Computed values

Task: estimate the ωB97M-V/SMD//B3LYP-D4 result for the second transition state in the aqueous oxidation of the Si-H bond of Si(SiH3)(CH3)(OH)-H (a cluster model of silicon with carbon) by peracetic acid (3 further explicit waters, etchant at 1 mol/L, multistep oxidation; at this point: H-O forms, Si-H breaks and O-O breaks).
Answer: Si-H Wiberg bond order (bond to the leaving group) 0.65, intrinsic atomic orbital charge on the central Si 1.21 e and intrinsic atomic orbital charge on the leaving H -0.17 e

Task: estimate the r2SCAN result for an O atom (bonded to 3 Ga and 1 Zn; to 2 Ga and 1 Zn without the defect; 2.76 Å from the defect) at interstitial H (charge -1; as H on metal; nearest metals Zn at 1.7 Å, Zn at 1.7 Å, Zn at 2.4 Å, Zn at 3.1 Å and In at 3.1 Å) in a-In–Ga–Zn–O with cation ratio In:Ga:Zn = 1:3:2 (remark: not checked against measurements; a learned potential made the glass; usually not the lowest form at this charge; without the cell's charged background, about 0.2 eV higher per unit of positive charge; with the core hole its sign may differ).
Answer: initial-state O 1s binding-energy shift (relative to its element's mean in the defect-free film) -0.20 eV and initial-state O 1s binding-energy shift (relative to the same atom without the defect) 0.07 eV

Q: What does harmonic transition-state theory on rev-vdW-DF2 give for the decomposition AlH(CH3)2Br* → AlH(CH3)2* + Br* over Al-terminated γ-TiAl(110) (remark: this method missed its lab check on barriers; the barrier may be far too high, as the path may not begin at the reactant's lowest pose; an earlier saddle may be higher)?
A: The log10 of the backward rate constant in s⁻¹ (300 °C, per site at unit coverages) is 8.2.

Q: What does rev-vdW-DF2 give for solid Bi(iPr)3 (molecular crystal, space group Pc, 2 formula units per primitive cell)?
A: The mean Bi-C bond length is 2.324 Å, the shortest intermolecular H-H contact is 2.23 Å, the shortest intermolecular C-H contact is 2.92 Å, the shortest intermolecular C-C contact is 3.58 Å and the shortest intermolecular Bi-C contact is 3.92 Å.